dissociative ionization of gaseous ReO by electron impact to form Re⁺ + O + 2 e⁻ by ωB97M-V//ωB97X-D3(BJ) (remark: not checked against measurements; a ground state's spin is unsure; lacks the spin-orbit correction) => E_th (thermochemical, 0 K) 12.71 eV